{"compound": "cubic RbSnBr₃", "space_group": "Pm3̄m", "system": "at a pressure of 2 GPa", "method": "PW91", "shear modulus (Hill average) [GPa]": 9.76, "Young's modulus (Hill average) [GPa]": 26.27, "elastic constant C11 [GPa]": 64.84, "elastic constant C12 [GPa]": 10.09, "elastic constant C44 [GPa]": 4.05, "Poisson's ratio (Hill average)": 0.345}